[DFT (r2SCAN)] Nb2Si2TiZr (I4mm) (remark: without LO-TO splitting): top optical phonon = 390 cm-1
[B3PW91] AsGa4PSb2 (Pmm2): theoretical band gap = 1.04 eV
[PBEsol+DMFT] CoPtSe4 (P2/m), -1.5% uniaxial strain along [010]: theoretical band gap = 0.00 eV
[optB86b-vdW] GeOsZr (P-62m): density of states within about 0.2 eV of the Fermi level = 0.456 states/eV per atom